First-principles data

When FrCuGaF6 [Imma] is calculated with r2SCAN, the electron occupation of the 2p subshell per fluorine atom is 5.6 and the normalized first moment of the occupied F 2p projected density of states about the VBM is -4.25 eV.